DFT results

## Ce-doped polar orthorhombic HfO2 (Pca2₁) with Ce on 6.25% of cation sites, (001) film, εxx = εyy = +1%, single SQS cell (Hf30Ce2O64)
r2SCAN+rVV10 results
mean Bader net atomic charge on cerium: 2.42 e
mean Bader net atomic charge on hafnium: 2.73 e
mean Bader net atomic charge on oxygen: -1.36 e

## Ce-doped polar orthorhombic ZrO2 (Pca2₁) with Ce on 6.25% of cation sites, (001) film, εxx = εyy = -2%, single SQS cell (Zr30Ce2O64)
r2SCAN+rVV10 results
mean Bader net atomic charge on cerium: 2.41 e
mean Bader net atomic charge on zirconium: 2.69 e
mean Bader net atomic charge on oxygen: -1.33 e

## monoclinic P21/c Hf0.5Zr0.5O2 doped with 6.25% Ce on the cation sites, epitaxially strained to the (001) plane of the polar phase at -2% biaxial strain, in its own lowest-energy orientation, single Hf15Zr15Ce2O64 SQS
r2SCAN+rVV10 results
mean Bader net atomic charge on cerium: 2.40 e
mean Bader net atomic charge on hafnium: 2.71 e
mean Bader net atomic charge on zirconium: 2.68 e
mean Bader net atomic charge on oxygen: -1.34 e